DFT results

crystal & space group & functional & result \\
\hline
rhombohedral Ni1 Rh3 Sc2 & R-3m & r2SCAN & formation enthalpy -0.70 eV per atom \\
rhombohedral Br3 Cs1 Mn1 & R-3m & r2SCAN+U+rVV10 & net magnetization 0.00 Bohr magnetons per atom \\